According to r²SCAN, Ta2NbV3Mn6 (Cmmm) (+1% biaxial strain in the (010) plane) has a mean density of states in a window of roughly ±0.4 eV centred on E_F of 0.362 states/eV per atom, an energy difference ΔE with respect to the unstrained lattice of 3.452 meV atom⁻¹ and an average in-plane normal stress (+ tensile, − compressive) of 4.016 GPa.
At the PBEsol+U level, orthorhombic Mg3VO4 (Cmmm) (remark: not the ground state) shows a net spin moment of 0.38 μB per atom.
At the r²SCAN level, orthorhombic ReMoB2 (Amm2) shows a mean density of states in a window of roughly ±0.2 eV centred on E_F of 0.424 states/eV per atom and an avg. Fermi velocity v_F of 6.349 10⁵ m/s.
At the HSE level, anti-CdI2-type dititanium oxide (ε_[1-100] = -1%, uniaxial) shows a theoretical electronic band gap of 0.00 eV.
According to BLYP, tetragonal Sr8CoIrAu2 (I4/mmm) has a net spin moment of 0.03 μB per atom.
At the r2SCAN+rVV10 level, monoclinic RbFeS2 (C2/c) (in the RbFeSe2 lattice) shows a maximum local spin moment of 3.527 μ_B.
At the GGA-PBEsol level, CuNiSn4 (R-3m) shows a formation enthalpy of -0.12 eV atom⁻¹.
At the r2SCAN+SOC level, hexagonal WRh5 (P-62m) shows a mean density of states in a window of roughly ±0.2 eV centred on E_F of 1.044 states/eV per atom.
At the r²SCAN level, tetragonal ZrTa2Si2 (P4/mbm) shows a resistivity ρ at 300 K of 23.8 uOhm cm.
At the PBE0 level, tetragonal Li6SbAs (P4/mmm) ((1+1) SL) shows a theoretical electronic band gap of 2.04 eV.
At the GGA-PBEsol level, cubic GaAsO4 (gallium arsenate) (F-43m) shows a G_VRH of 22.15 GPa, a Young's modulus (Voigt–Reuss–Hill average) of 61.96 GPa, an elastic constant C11 of 116.5 GPa, an elastic constant C12 of 94.40 GPa and an elastic constant C44 of 35.15 GPa.
At the MACE-MPA-0 (machine-learned potential) level, CuPt2Si (C2/m) (remark: doubtful: it relaxed to a cell whose proportions differ from the given one's by over 8%) shows a lowest zone-center optical phonon frequency (negative if imaginary) of -26.75 cm^-1.